DFT results

| crystal | space group | theory | result |
|---|---|---|---|
| Sc6Zn2CO | Fm-3m | r²SCAN | Sc-site V<sub>zz</sub> -5.53 ×10²¹ V/m²; electric field gradient asymmetry η at the scandium nucleus 0.00; size of the Sc NMR quadrupolar coupling C<sub>Q</sub> 29.4 MHz; highest Sc NQR frequency 6.31 MHz; Zn-site V<sub>zz</sub> 0.00 ×10²¹ V/m²; C-site V<sub>zz</sub> 0.00 ×10²¹ V/m² |
| YCu<sub>2</sub>AlGe | I4mm, No. 107 | r²SCAN | Y-site V<sub>zz</sub> 1.97 ×10²¹ V/m²; electric field gradient asymmetry η at the yttrium nucleus 0.00; Cu-site V<sub>zz</sub> 1.74 ×10²¹ V/m²; electric field gradient asymmetry η at the copper nucleus 0.06; size of the Cu NMR quadrupolar coupling C<sub>Q</sub> 9.25 MHz; highest Cu NQR frequency 4.63 MHz |
| Ca<sub>2</sub>Mg<sub>3</sub>Au<sub>2</sub>Al | Cm, No. 8 | r²SCAN | Al-site V<sub>zz</sub> 0.97 ×10²¹ V/m²; electric field gradient asymmetry η at the aluminum nucleus 0.71; size of the Al NMR quadrupolar coupling C<sub>Q</sub> 3.45 MHz; highest Al NQR frequency 0.958 MHz |
| ZrNiAuAl | P6<sub>3</sub>mc, No. 186 | r²SCAN | Zr-site V<sub>zz</sub> -6.85 ×10²¹ V/m²; electric field gradient asymmetry η at the zirconium nucleus 0.00; size of the Zr NMR quadrupolar coupling C<sub>Q</sub> 29.1 MHz; highest Zr NQR frequency 8.74 MHz; Ni-site V<sub>zz</sub> 0.86 ×10²¹ V/m²; electric field gradient asymmetry η at the nickel nucleus 0.00 |
| ScMgB<sub>4</sub> | P6/mmm, No. 191 | r²SCAN | Sc-site V<sub>zz</sub> 1.46 ×10²¹ V/m²; electric field gradient asymmetry η at the scandium nucleus 0.00; size of the Sc NMR quadrupolar coupling C<sub>Q</sub> 7.77 MHz; highest Sc NQR frequency 1.67 MHz; Mg-site V<sub>zz</sub> -0.19 ×10²¹ V/m²; electric field gradient asymmetry η at the magnesium nucleus 0.00 |
| LaRuGeSi<sub>2</sub> | I4mm, No. 107 | r²SCAN | La-site V<sub>zz</sub> 0.70 ×10²¹ V/m²; electric field gradient asymmetry η at the lanthanum nucleus 0.00; size of the La NMR quadrupolar coupling C<sub>Q</sub> 3.48 MHz; highest La NQR frequency 0.745 MHz; Ru-site V<sub>zz</sub> -1.73 ×10²¹ V/m²; electric field gradient asymmetry η at the ruthenium nucleus 0.00 |
| VO2(M1) | P21/c | r²SCAN+U | V-site V<sub>zz</sub> 4.36 ×10²¹ V/m²; electric field gradient asymmetry η at the vanadium nucleus 0.32; size of the V NMR quadrupolar coupling C<sub>Q</sub> 5.48 MHz; highest V NQR frequency 1.16 MHz |
| Sr2Pd4Ga3Ge | P-4m2 | r²SCAN | Sr-site V<sub>zz</sub> 0.50 ×10²¹ V/m²; electric field gradient asymmetry η at the strontium nucleus 0.97; size of the Sr NMR quadrupolar coupling C<sub>Q</sub> 3.67 MHz; highest Sr NQR frequency 0.562 MHz; Ge-site V<sub>zz</sub> -6.09 ×10²¹ V/m²; electric field gradient asymmetry η at the germanium nucleus 0.00 |
| Sr<sub>3</sub>Sc<sub>2</sub>Bi<sub>4</sub> | C2/m, No. 12 | r²SCAN+rVV10 | Sc-site V<sub>zz</sub> -2.23 ×10²¹ V/m²; electric field gradient asymmetry η at the scandium nucleus 0.26; size of the Sc NMR quadrupolar coupling C<sub>Q</sub> 11.8 MHz; highest Sc NQR frequency 2.52 MHz |
| Sr<sub>3</sub>Pd<sub>2</sub>Zn | Pnma, No. 62 | r²SCAN | Zn-site V<sub>zz</sub> 6.34 ×10²¹ V/m²; electric field gradient asymmetry η at the zinc nucleus 0.11; size of the Zn NMR quadrupolar coupling C<sub>Q</sub> 18.7 MHz; highest Zn NQR frequency 5.60 MHz |
| RbPtPb<sub>2</sub> | Cmcm, No. 63 | r²SCAN | Rb-site V<sub>zz</sub> -4.43 ×10²¹ V/m²; electric field gradient asymmetry η at the rubidium nucleus 0.73; size of the Rb NMR quadrupolar coupling C<sub>Q</sub> 14.3 MHz; highest Rb NQR frequency 7.75 MHz; Pb-site V<sub>zz</sub> 7.26 ×10²¹ V/m²; electric field gradient asymmetry η at the lead nucleus 0.42 |
| Ce<sub>2</sub>Hf<sub>2</sub>O<sub>5</sub>Se<sub>2</sub> | I4/mmm, No. 139 | r²SCAN | Hf-site V<sub>zz</sub> 11.9 ×10²¹ V/m²; electric field gradient asymmetry η at the hafnium nucleus 0.03; size of the Hf NMR quadrupolar coupling C<sub>Q</sub> 966 MHz; highest Hf NQR frequency 207 MHz; Se-site V<sub>zz</sub> 2.65 ×10²¹ V/m²; electric field gradient asymmetry η at the selenium nucleus 0.15 |
| Cs<sub>2</sub>LiEuBr<sub>6</sub> | Fm-3m, No. 225 | r²SCAN+rVV10 | Cs-site V<sub>zz</sub> -0.30 ×10²¹ V/m²; electric field gradient asymmetry η at the cesium nucleus 0.00; size of the Cs NMR quadrupolar coupling C<sub>Q</sub> 0.024 MHz; highest Cs NQR frequency 0.005 MHz; Li-site V<sub>zz</sub> 0.00 ×10²¹ V/m²; Br-site V<sub>zz</sub> 10.0 ×10²¹ V/m² |
| RbTlCo<sub>2</sub>Br<sub>6</sub> | C2/c, No. 15 | r²SCAN+U+rVV10 | Rb-site V<sub>zz</sub> 3.50 ×10²¹ V/m²; electric field gradient asymmetry η at the rubidium nucleus 0.32; size of the Rb NMR quadrupolar coupling C<sub>Q</sub> 11.3 MHz; highest Rb NQR frequency 5.75 MHz; Tl-site V<sub>zz</sub> -7.77 ×10²¹ V/m²; electric field gradient asymmetry η at the thallium nucleus 0.36 |
| AgVTeO<sub>6</sub> | P-31c, No. 163 | r²SCAN | Ag-site V<sub>zz</sub> 0.74 ×10²¹ V/m²; electric field gradient asymmetry η at the silver nucleus 0.00; V-site V<sub>zz</sub> 1.46 ×10²¹ V/m²; electric field gradient asymmetry η at the vanadium nucleus 0.00; size of the V NMR quadrupolar coupling C<sub>Q</sub> 1.84 MHz; highest V NQR frequency 0.394 MHz |
| CaBi<sub>2</sub>O<sub>3</sub>(TeO<sub>3</sub>) | R3, No. 146 | r²SCAN | Ca-site V<sub>zz</sub> 0.114 ×10²¹ V/m²; electric field gradient asymmetry η at the calcium nucleus 0.00; size of the Ca NMR quadrupolar coupling C<sub>Q</sub> 0.112 MHz; highest Ca NQR frequency 0.024 MHz; Te-site V<sub>zz</sub> -47.9 ×10²¹ V/m²; electric field gradient asymmetry η at the tellurium nucleus 0.00 |
| CeRh<sub>3</sub>B | Pm-3m, No. 221 | r²SCAN | Ce-site V<sub>zz</sub> 0.00 ×10²¹ V/m²; Rh-site V<sub>zz</sub> -7.71 ×10²¹ V/m²; electric field gradient asymmetry η at the rhodium nucleus 0.00; B-site V<sub>zz</sub> 0.00 ×10²¹ V/m² |
| Zn2MnSe3 | Cc | r²SCAN | Mn-site V<sub>zz</sub> 0.31 ×10²¹ V/m²; electric field gradient asymmetry η at the manganese nucleus 0.53; size of the Mn NMR quadrupolar coupling C<sub>Q</sub> 2.45 MHz; highest Mn NQR frequency 0.698 MHz |
| Mo3AlB4 | Pmmm | r²SCAN | Al-site V<sub>zz</sub> -0.23 ×10²¹ V/m²; electric field gradient asymmetry η at the aluminum nucleus 0.54; size of the Al NMR quadrupolar coupling C<sub>Q</sub> 0.804 MHz; highest Al NQR frequency 0.229 MHz |
| Cs<sub>3</sub>B<sub>6</sub>H<sub>12</sub>Se<sub>4</sub>Br | P6<sub>3</sub>mc, No. 186 | r²SCAN | Cs-site V<sub>zz</sub> 3.55 ×10²¹ V/m²; electric field gradient asymmetry η at the cesium nucleus 0.89; size of the Cs NMR quadrupolar coupling C<sub>Q</sub> 0.294 MHz; highest Cs NQR frequency 0.058 MHz; Br-site V<sub>zz</sub> 0.056 ×10²¹ V/m²; electric field gradient asymmetry η at the bromine nucleus 0.00 |
| MgCd<sub>2</sub>I<sub>6</sub> | C2/m, No. 12 | r²SCAN+rVV10 | Mg-site V<sub>zz</sub> 0.06 ×10²¹ V/m²; electric field gradient asymmetry η at the magnesium nucleus 0.30; size of the Mg NMR quadrupolar coupling C<sub>Q</sub> 0.289 MHz; highest Mg NQR frequency 0.085 MHz; Cd-site V<sub>zz</sub> -0.23 ×10²¹ V/m²; electric field gradient asymmetry η at the cadmium nucleus 0.75 |
| YZn<sub>2</sub>Sn<sub>2</sub> | Cmcm, No. 63 | r²SCAN | Y-site V<sub>zz</sub> 0.64 ×10²¹ V/m²; electric field gradient asymmetry η at the yttrium nucleus 0.16 |
| RaCo<sub>2</sub>(AsO<sub>4</sub>)<sub>2</sub> | R-3, No. 148 | r²SCAN+U | As-site V<sub>zz</sub> -6.21 ×10²¹ V/m²; electric field gradient asymmetry η at the arsenic nucleus 0.00; size of the As NMR quadrupolar coupling C<sub>Q</sub> 46.7 MHz; highest As NQR frequency 23.3 MHz |
| TlCuScS<sub>3</sub> | P2<sub>1</sub>/m, No. 11 | r²SCAN | Tl-site V<sub>zz</sub> -4.87 ×10²¹ V/m²; electric field gradient asymmetry η at the thallium nucleus 0.03; Cu-site V<sub>zz</sub> -5.86 ×10²¹ V/m²; electric field gradient asymmetry η at the copper nucleus 0.49; size of the Cu NMR quadrupolar coupling C<sub>Q</sub> 31.2 MHz; highest Cu NQR frequency 16.2 MHz |
| Sr<sub>3</sub>Ga<sub>4</sub>Si<sub>2</sub> | C2/m, No. 12 | r²SCAN | Si-site V<sub>zz</sub> -1.23 ×10²¹ V/m²; electric field gradient asymmetry η at the silicon nucleus 0.66 |
| K<sub>2</sub>PbHgBr<sub>6</sub> | R3, No. 146 | r²SCAN+rVV10 | Pb-site V<sub>zz</sub> 3.04 ×10²¹ V/m²; electric field gradient asymmetry η at the lead nucleus 0.00 |
| NaPaSe<sub>2</sub>S | Cmcm, No. 63 | r²SCAN+rVV10 | Se-site V<sub>zz</sub> 1.22 ×10²¹ V/m²; electric field gradient asymmetry η at the selenium nucleus 0.99; S-site V<sub>zz</sub> -0.87 ×10²¹ V/m²; electric field gradient asymmetry η at the sulfur nucleus 0.75; size of the S NMR quadrupolar coupling C<sub>Q</sub> 1.45 MHz; highest S NQR frequency 0.792 MHz |
| TiCrSb | Pnma, No. 62 | r²SCAN | Ti-site V<sub>zz</sub> -2.37 ×10²¹ V/m²; electric field gradient asymmetry η at the titanium nucleus 0.58; size of the Ti NMR quadrupolar coupling C<sub>Q</sub> 14.2 MHz; highest Ti NQR frequency 2.93 MHz; Cr-site V<sub>zz</sub> 2.00 ×10²¹ V/m²; electric field gradient asymmetry η at the chromium nucleus 0.34 |
| NaNiInCl<sub>6</sub> | P-31c, No. 163 | r²SCAN+U | Cl-site V<sub>zz</sub> -11.6 ×10²¹ V/m²; electric field gradient asymmetry η at the chlorine nucleus 0.51; size of the Cl NMR quadrupolar coupling C<sub>Q</sub> 22.9 MHz; highest Cl NQR frequency 12.0 MHz |
| Ba2ZnGa3Ge4 | P-4m2 | r²SCAN | Ba-site V<sub>zz</sub> 1.38 ×10²¹ V/m²; electric field gradient asymmetry η at the barium nucleus 0.11; size of the Ba NMR quadrupolar coupling C<sub>Q</sub> 7.90 MHz; highest Ba NQR frequency 3.96 MHz; Zn-site V<sub>zz</sub> -0.08 ×10²¹ V/m²; electric field gradient asymmetry η at the zinc nucleus 0.00 |
| Ba<sub>2</sub>MgPt<sub>3</sub>Ga<sub>4</sub> | P-4m2, No. 115 | r²SCAN | Ba-site V<sub>zz</sub> 3.31 ×10²¹ V/m²; electric field gradient asymmetry η at the barium nucleus 0.22; size of the Ba NMR quadrupolar coupling C<sub>Q</sub> 18.9 MHz; highest Ba NQR frequency 9.53 MHz; Mg-site V<sub>zz</sub> 0.16 ×10²¹ V/m²; electric field gradient asymmetry η at the magnesium nucleus 0.00 |
| RbKPtC2 | P3m1 | r²SCAN | Rb-site V<sub>zz</sub> 6.54 ×10²¹ V/m²; electric field gradient asymmetry η at the rubidium nucleus 0.00; size of the Rb NMR quadrupolar coupling C<sub>Q</sub> 21.1 MHz; highest Rb NQR frequency 10.6 MHz; K-site V<sub>zz</sub> 2.59 ×10²¹ V/m²; electric field gradient asymmetry η at the potassium nucleus 0.00 |